Computed values

Calculations on gas-phase RuH(CO)3⁺ production via e⁻ + RuH(CO)4 → RuH(CO)3⁺ + CO + 2e⁻ with B2GP-PLYP-D3(BJ)//ωB97X-D3(BJ) (remark: not checked against measurements) yield a reaction threshold energy from thermochemistry at 0 K of 8.91 eV. Calculations on gaseous InCl2(PH3) (name: dichloro(phosphine)indium) with B2GP-PLYP-D3(BJ)//ωB97X-D3(BJ) (remark: not checked against measurements) yield an ionization energy without geometry relaxation of 8.09 eV, an IE_ad of 6.96 eV, an electron affinity (vertical) of 2.11 eV, an EA (adiabatic) of 3.03 eV and an anion VDE of 3.71 eV. With DD-PBE0 on r2SCAN+rVV10 geometries, we obtain for rutile-structured TiO2 (C2/m structure, (111) layer retaining 25% of its full misfit strain on RuO2) (remark: not checked against measurements; its symmetry isn't settled) a computed electronic band gap of 3.01 eV. Calculations on an O atom (bonded to 2 In and 1 Ga; 3.17 Å from the defect) at interstitial H (charge -1; as H on metal; nearest metals In at 1.9 Å, In at 2.0 Å, In at 3.2 Å, In at 3.4 Å and In at 3.5 Å) in indium gallium oxide (amorphous, 3 In per 1 Ga) with r2SCAN (remark: such values missed their lab check; a learned potential made the glass; usually not the lowest form at this charge) yield a ¹⁷O quadrupolar coupling constant C_Q of 4.95 MHz and an electric-field-gradient (EFG) asymmetry η of 0.82. Calculations on the reaction O-WF5* + Si2H6 → O-WHF4* + SiH2(SiH3)F (ligand swap with a co-reactant; following O-H* + WF6 → O-WF5* + HF; the grafted W is bonded to one O of the surface) on α-cristobalite SiO2(101) with 4.9 single silanols per nm² (1.63 nm² cell) with HSE06-D3(BJ)//r2SCAN+rVV10 (remark: not checked against measurements) yield an adsorption energy prior to reaction, negative for binding of -0.44 eV, an energy of the separated products relative to the separated reactants of 0.47 eV, a reaction energy at the most stable site found, from separated reactants to separated products of 0.49 eV, a reaction energy to the adsorbed product state, referenced to the separated reactants, before desorption of -0.06 eV and an energy cost of desorbing the gaseous product from the surface of 0.53 eV. With HSE06 ΔSCF on r2SCAN geometries, we obtain for an In atom (with a share of the trapped electrons; neighbours O at 2.06, 2.24 and 2.25 Å; nearest metal In at 2.89 Å; 4.09 Å from the defect) at interstitial H (charge -1; as a hydroxyl; nearest metals Zn at 2.3 Å, Zn at 2.5 Å, In at 2.5 Å, In at 2.8 Å and Ga at 3.0 Å) in amorphous In-Ga-Zn oxide (In:Ga:Zn = 3:1:1) (remark: not checked against measurements; a learned potential made the glass; metals trap two of the electrons, and in HSE06 such forms are almost never as stable as charge +1; includes a lasting rearrangement of the glass; without the cell's charged background, about 0.2 eV higher per unit of positive charge) an In 3d binding energy relative to the average for indium in the defect-free film of -0.56 eV. With RPBE + dilute-defect thermodynamics with r2SCAN vibrations, we obtain for a native Al interstitial in Os2Al3 [No. 139] (Al-Al split interstitial at an Al site, axis close to ⟨010⟩) (remark: not checked against measurements; uses lower magnetic states in which it wasn't relaxed) a base-10 logarithm of the equilibrium number of defects per lattice site at 400 °C in the stoichiometric compound of -34.3, a log10 of the equilibrium defect site fraction (per lattice site) at 400 °C, 0.2 at.% Al excess of -31.2 and a log10 of the equilibrium defect site fraction (per lattice site) at 400 °C, 0.2 at.% Os excess of -37.4. Calculations on the reaction Ru(tmm)(CO)3 → Ru(tmm)(CO)2* + CO (Ru(tmm)(CO)3 = tricarbonyl(trimethylenemethane)ruthenium) at a full inhibitor layer of 1,2,4-triazole (bound by triazole + NH2* → C2H2N3* + NH3; 3.4 per nm²), less one molecule per cell, on a-Si3N4 with an areal density of 4.3 per nm² for NH2 and 4.3 per nm² for NH (cell footprint 1.16 nm²) with r2SCAN+rVV10 (remark: not checked against measurements; its edge-sharing tetrahedra may be unusually reactive; one patch of a glass that a learned potential made; the slab has a lower form) yield an apparent activation energy relative to the separated reactants of 1.24 eV, an energy barrier with respect to the adsorbed state of 2.05 eV, an ETS(inhibited) − ETS(uninhibited), each at its best site of 0.32 eV, an E(adsorbed products) − E(separated reactants) of 0.53 eV and a reaction energy between isolated reactants and isolated products of 0.80 eV. With transition-state theory on PBE0-D3(BJ), we obtain for the gas-phase reaction GaCl2(NEtMe) → GaHCl2 + MeN=CHMe (remark: not checked against measurements) a log10(k∞/s⁻¹) at 200 °C of -5.1, a log10(k∞/s⁻¹) at 300 °C of -1.9 and a log10(k∞/s⁻¹) at 400 °C of 0.3. With ωB97M-V//ωB97X-D3(BJ), we obtain for the gas-phase dissociative electron attachment e⁻ + triaz → (CH3)2CHNN⁻ (as loosely held pieces) + NiPr (parent molecule: the neutral radical of the 1,3-diisopropyltriazenido ligand) (remark: not checked against measurements) a reaction threshold energy from thermochemistry at 0 K of 1.04 eV. Calculations on Al(N(CH3)2)(CH3)2/Al3Ta(110) (Al-terminated) with r2SCAN+rVV10//rev-vdW-DF2 (remark: the same calculation in rev-vdW-DF2 missed its lab check; some starts fell apart, so it may be short-lived) yield a surface binding energy of the adsorbate, Eb (negative if bound) of -2.19 eV and a reaction energy to form it from solid aluminum and gaseous CH4, NH3 and H2 of 1.02 eV. With scalar-relativistic r2SCAN, we obtain for the W–Re pair (neutral atoms, isolated) (lowest state found, E_int/Vnn, with Vnn the nuclear repulsion energy) (remark: not checked against measurements; lacks spin-orbit coupling, which matters here) a V(r)/[Z₁Z₂e²/(4πε₀r)] at a separation of 1.1 Å of 0.00220, a V(r)/[Z₁Z₂e²/(4πε₀r)] at a separation of 1.2 Å of 0.00142, a V(r)/[Z₁Z₂e²/(4πε₀r)] at a separation of 1.3 Å of 0.000883, a V(r)/[Z₁Z₂e²/(4πε₀r)] at a separation of 1.4 Å of 0.000522, a V(r)/[Z₁Z₂e²/(4πε₀r)] at a separation of 1.5 Å of 0.000280 and a V(r)/[Z₁Z₂e²/(4πε₀r)] at a separation of 1.6 Å of 0.000122. With transition-state theory on optB88-vdW//r2SCAN+rVV10 (no better than guessing on published processes), we obtain for the initial uptake of tricarbonyl(trimethylenemethane)ruthenium after the inhibitor 3-hexyne (100 Pa; a layer with a one-molecule gap in each cell wherever it stays) on bare ruthenium(0001) versus amorphous SiO2, OH coverage 4.1 nm⁻² (precursor gas at 10 Pa) (remark: r2SCAN+rVV10 missed its lab check on sticking probabilities; first steps on ideal surfaces, not a film's selectivity; one patch of a glass that a learned potential made; the limits are for a further step that takes 1 s or no time; the reference surface relaxed to a lower form; the slab has a lower form; this approach missed its lab check on selectivity; uptake on Ru(0001) is rough) a lower bound on the base-10 logarithm of the uptake rate on Ru(0001) relative to SiO2 at 250 °C of -8.5, a lower bound on the base-10 logarithm of the uptake rate on Ru(0001) relative to SiO2 at 350 °C of -7.1, an upper limit of the log10 uptake-rate ratio Ru(0001)/SiO2 at 250 °C of -6.3 and an upper limit of the log10 uptake-rate ratio Ru(0001)/SiO2 at 350 °C of -3.2. Calculations on an O vacancy occupied by a single H atom in amorphous In-Ga-Zn-O (In:Ga:Zn = 3:1:2) with HSE06 (relaxed in HSE06) (remark: a learned potential made the glass; not checked against measurements) yield a σ over sites of the H insertion energy per atom, from H2 gas into the vacancy, empty charge state 0, filled charge state +1, EF = CBM of 0.47 eV and a σ over sites of the H insertion energy per atom, from H2 gas into the vacancy, empty charge state +2, filled charge state +1, EF = CBM of 0.45 eV. Calculations on the surface reaction Zn(C2H5)2F_ads → Zn(C2H5)F_ads + C2H5_ads over W(110) with rev-vdW-DF2 (remark: this method missed its lab check; an adsorbate has partly split) yield an Ea from the adsorbed reactant of 0.07 eV. With HSE06 on r2SCAN+rVV10 geometries, we obtain for a free-standing (001) film of 6 cation layers cut from non-polar orthorhombic (Pbcn) Hf0.5Zr0.5O2 (indexed on a 5.0 × 5.7 × 5.2 Å cell, Hf and Zr in alternate planes, with 1 H2O taken up on each face per 28 Å² cell) (remark: this method missed its lab check; sensitive to the arrangement of H; the k-mesh can miss a band edge) a bulk-referenced ionization potential (average of the two surfaces) of 7.40 eV. Calculations on the etch step *MoOF3 + *F → MoOF4(g) (the Mo is an adatom, and takes F from the terrace) on Mo(110) with 8.0 F per nm² on its terrace (1.12 nm² cell) with r2SCAN+rVV10 (remark: not checked against measurements; the reference surface isn't in its lowest form) yield a ΔE to the separated products of 4.11 eV, a ΔE_rxn (to adsorbed products) of 0.37 eV and a desorption energy of the gaseous reaction product of 3.74 eV. Calculations on B in place of one Rh atom 2.2 Å below the Rh(111) surface (B relaxes off the site) with RPBE on rescaled rev-vdW-DF2 geometries (remark: the same calculation in rev-vdW-DF2 missed its lab check on pure metals) yield a substitutional impurity formation energy (μ_B set by gaseous BH3 minus 3/2 H2, μ_Rh by bulk solid Rh) of -0.26 eV and a ΔE_seg (this site minus the equivalent site at 4.3 Å depth) of -0.56 eV. With PBEsol, we obtain for nickel monoaluminide [No. 221] (under equibiaxial tensile strain in the (111) plane, relaxed along the normal) an average in-plane true stress at 0.8% biaxial strain of 2.98 GPa, an average in-plane true stress at 2% biaxial strain of 7.10 GPa, an average in-plane true stress at 4% biaxial strain of 13.0 GPa, an average in-plane true stress at 6% biaxial strain of 17.9 GPa and an average in-plane true stress at 8% biaxial strain of 21.8 GPa. Calculations on a lone Cu adatom on TiN(111) with F filling all the sites that the next N layer would occupy (unreacted with the surface) with r2SCAN+rVV10 (remark: this method missed its lab check; an idealized termination) yield an energy required to remove the adatom from the surface to vacuum as a free atom of 0.21 eV. Calculations on Mn substituting for Zn in indium gallium zinc oxide [No. 160] (growth conditions chosen to minimise the dopant's formation energy, chemical potentials of -0.93 eV (Mn) and -0.21 eV (Zn) referenced to the elements) with r2SCAN with HSE06 band edges (remark: an unsure finite-size correction; not checked against measurements) yield a charge-state +3 formation energy (EF at the VB maximum) of -4.55 eV. With PBEsol (partly with r2SCAN force constants) + T-matrix, we obtain for an interstitial Fe atom in cubic indium(III) oxide (charge state +2, 4 unpaired electrons) (remark: not checked against measurements; the defect's scattering is probably a little low; a weak resonance can come from the cell's size; leaves out scattering by the defect's spin or reorientation; rough, as an atom is too loosely held to be harmonic) a resonance frequency for phonon scattering of 1.1 THz. With r2SCAN ΔSCF on r2SCAN+rVV10 geometries, we obtain for a surface Cu atom (bonded to 9 Cu, and to Cl of the adsorbate; level with the adsorbate-free surface's top heavy atom; one of 6 alike) beside the adsorbed product of the step MoOCl4 → MoOCl3* + Cl* on adsorbate-free Cu(111) (adsorbed at an areal density of 1.14/nm²) (remark: its lab check passed, but had no case like this; may be in another magnetic state; the product may have lower forms) a Cu 2p3/2 core-level binding energy (CLBE, Fermi-level reference, aligned to one measured peak) of 932.45 eV, a ΔBE(Cu 2p3/2) vs. the substrate peak of -0.35 eV, an initial-state component of the Cu 2p3/2 binding energy shift with respect to the substrate line of -0.34 eV and a final-state (screening) contribution to the Cu 2p3/2 binding energy shift from the substrate line of -0.01 eV. Calculations on one Kr atom in BPSG oxide with atomic ratios B/Si = 3/14 and P/Si = 2/14 (simulation cell Si28B6P4O75) with rev-vdW-DF2 on r2SCAN+rVV10 geometries (remark: not checked against measurements; the glass is a bond-switching model; in some cells counted from a lower form of the glass) yield a median Ea for permeation (highest transition state on the easiest route through the glass vs. the free gas, n = 5 cells) of 1.59 eV and a median diffusion barrier over 5 cells (highest point on the lowest-barrier path through the glass, relative to the lowest-energy site) of 1.71 eV. With ωB97M-V//r2SCAN+rVV10, we obtain for the reaction [C5H13O2Si]* + Ru(tmm)(CO)3 → [C5H13O2Si]Ru(tmm)(CO)2* + CO (Ru(tmm)(CO)3 = tricarbonyl(trimethylenemethane)ruthenium) at a full inhibitor layer of trimethoxy(propyl)silane (bound by Si(nPr)(OMe)3 + H* → SiC5H13O2* + CH4O; 1.6 per nm²), less one molecule per cell, on amorphous Ta2O5 with 4.7 OH/nm² (cell footprint 1.27 nm²) (remark: not checked against measurements; an unconfirmed saddle; one patch of a glass that a learned potential made; the slab has a lower form) an apparent activation energy relative to the separated reactants of 1.18 eV and an energy barrier with respect to the adsorbed state of 1.94 eV. With r2SCAN, we obtain for an O atom (bonded to 1 Ga and 3 Zn; to 1 Ga and 2 Zn without the defect; 3.81 Å from the defect) at an O vacancy holding one H (charge -1; as H on metal; the missing O was bonded to 2 Ga and 2 Zn; nearest metals Ga at 1.3 Å, Zn at 1.8 Å, Zn at 2.1 Å, Zn at 3.2 Å and Zn at 3.4 Å) in gallium zinc oxide (amorphous, 1 Ga per 1 Zn) (remark: not checked against measurements; a learned potential made the glass; metals trap two of the electrons, and in HSE06 such forms are almost never as stable as charge +1; without the cell's charged background, about 0.2 eV higher per unit of positive charge; with the core hole its sign may differ) an O 1s binding energy shift without final-state effects, relative to the O average in the defect-free film of -0.31 eV and a defect-induced initial-state shift in the O 1s binding energy of the same atom of 0.07 eV. With harmonic transition-state theory on rev-vdW-DF2, we obtain for the reaction Ni(iPr-dad)2* → Ni(CH3CH(CH3)NCHCNCH(CH3)CH3)(iPr-dad)* + H* on Si-terminated NiSi2(111) (iPr-dad: 1,4-diisopropyl-1,4-diazabutadiene) (remark: this method missed its lab check on barriers) a log₁₀ of the forward rate constant kf (s⁻¹) at 200 °C of 1.0, a log₁₀ of the forward rate constant kf (s⁻¹) at 300 °C of 3.1, a log₁₀ of the forward rate constant kf (s⁻¹) at 400 °C of 4.5, a log10 of the reverse rate coefficient in s⁻¹ per surface site at 300 °C, for unit coverages of the reacting species of -15.5 and a reactive sticking coefficient at 300 °C (log10) of -5.0. Calculations on one H2 molecule in non-crystalline MgSiO3 with transition-state theory on r2SCAN on r2SCAN+rVV10 geometries (remark: not checked against measurements; a learned potential made the glass; uncertain by an order of magnitude or more; a real film may be far more permeable; in some cells counted from a lower form of the glass, or a lower path may be missing) yield a 5-cell median of log₁₀ permeability at 25 °C in the dilute limit, with permeability in mol·m/(m²·s·Pa) of -39.2, a 5-cell median of log₁₀ permeability at 200 °C in the dilute limit, with permeability in mol·m/(m²·s·Pa) of -29.7, a 5-cell median of log₁₀ permeability at 400 °C in the dilute limit, with permeability in mol·m/(m²·s·Pa) of -24.9 and a 5-cell median of log₁₀ permeability at 900 °C in the dilute limit, with permeability in mol·m/(m²·s·Pa) of -20.0. With rev-vdW-DF2, we obtain for O_Mo in MoSi2(112) (tetragonal, Si-terminated, site depth 5.0 Å) (O shifts off the site during geometry optimization) (remark: this method missed its lab check on pure metals) a reaction energy for substituting O for Mo, consuming H2O(g) and releasing H2(g) and Mo(s) of 3.63 eV. With PBEsol on r2SCAN geometries, we obtain for Mo dissolved in diniobium nitride [No. 162] (rich limits from the elemental reference phases or the onset of spontaneous vacancy formation, neglecting secondary compound phases) (remark: the same calculation in r2SCAN missed its lab check; this route is in doubt) an equilibrium Ea for Nb-vacancy-assisted diffusion from the ground-state site, Nb-rich of 6.37 eV and an equilibrium Ea for Nb-vacancy-assisted diffusion from the ground-state site, N-rich of 4.76 eV. With HSE06 on r2SCAN+rVV10 geometries, we obtain for monoclinic P21/c Hf0.5Zr0.5O2 with 9.38% cation-site Ni doping and 4.69% of O sites vacant for charge compensation (fully relaxed, single Zr15Hf14Ni3O61 SQS) (remark: not checked against measurements) a computed electronic band gap (counting any defect levels) of 4.26 eV. With HSE06, we obtain for an O atom (bonded to 3 Al at 1.77 to 1.81 Å; 5.4 Å into the amorphous Al2O3 from the interface at the Ga face (0001) of Al0.25Ga0.75N) in a stack of Al2O3 on (0001)-oriented Al0.25Ga0.75N (remark: one small model of the interface; the glass has partly ordered) an oxygen partial atomic charge (IAO scheme, ground state) of -0.89 e.